First-principles data

## Sm3Tl5 (Cmcm)
r²SCAN results
plasma energy: 2.88 eV
root-mean-square Fermi velocity: 4.22 ×10⁵ m/s
ρ·λ: 26.8 ×10⁻¹⁶ Ω m²
minimum plasma energy ħω_p: 2.65 eV
ω_p,max: 2.99 eV
resistivity–mean free path product along the best axis: 25.3 ×10⁻¹⁶ Ω m²

## K5OCl (C2/c)
r2SCAN+rVV10 results
plasma energy: 2.10 eV
root-mean-square Fermi velocity: 4.67 ×10⁵ m/s
ρ·λ: 54.4 ×10⁻¹⁶ Ω m²
minimum plasma energy ħω_p: 1.17 eV
ω_p,max: 2.55 eV
resistivity–mean free path product along the best axis: 37.6 ×10⁻¹⁶ Ω m²

## CaSc2Au4Al (R-3m)
r²SCAN results
plasma energy: 3.41 eV
root-mean-square Fermi velocity: 4.77 ×10⁵ m/s
ρ·λ: 22.2 ×10⁻¹⁶ Ω m²
minimum plasma energy ħω_p: 3.31 eV
ω_p,max: 3.60 eV
resistivity–mean free path product along the best axis: 21.2 ×10⁻¹⁶ Ω m²

## Zr3SbS8 (R-3m)
r2SCAN+rVV10 results
plasma energy: 1.95 eV
root-mean-square Fermi velocity: 4.77 ×10⁵ m/s
ρ·λ: 62.9 ×10⁻¹⁶ Ω m²
minimum plasma energy ħω_p: 0.36 eV
ω_p,max: 2.37 eV
resistivity–mean free path product along the best axis: 42.5 ×10⁻¹⁶ Ω m²